Simulation summary

- Ca9Sn3N2 (P-3m1), at 300 K: r2SCAN ω at 50% κph accumulation (100 nm grains) 60 cm-1, ω at 90% κph accumulation (100 nm grains) 157 cm-1
- NaSr2IO6 (P2_1/c), calculated at 300 K: r2SCAN ω at 50% κph accumulation (100 nm grains) 55 cm-1, ω at 90% κph accumulation (100 nm grains) 161 cm-1
- Rb4La3CeSe8 (R-3m), calculated at 300 K: r2SCAN+rVV10 ω at 50% κph accumulation (100 nm grains) 56 cm-1, ω at 90% κph accumulation (100 nm grains) 110 cm-1
- LBO (LiB3O5), calculated at 300 K: r2SCAN ω at 50% κph accumulation (100 nm grains) 94 cm-1, ω at 90% κph accumulation (100 nm grains) 405 cm-1
- MnP2O7 (P2_1), calculated at 300 K: r2SCAN+U ω at 50% κph accumulation (100 nm grains) 100 cm-1, ω at 90% κph accumulation (100 nm grains) 307 cm-1
- Er3NiGaS7 (P6_3), calculated at 300 K: r2SCAN ω at 50% κph accumulation (100 nm grains) 43 cm-1, ω at 90% κph accumulation (100 nm grains) 109 cm-1
- Ca2BiMnO6 (Cmc2_1), calculated at 300 K: r2SCAN+U ω at 50% κph accumulation (100 nm grains) 49 cm-1, ω at 90% κph accumulation (100 nm grains) 373 cm-1
- Sr4P2Se (Fd-3m), calculated at 300 K: r2SCAN+rVV10 ω at 50% κph accumulation (100 nm grains) 55 cm-1, ω at 90% κph accumulation (100 nm grains) 116 cm-1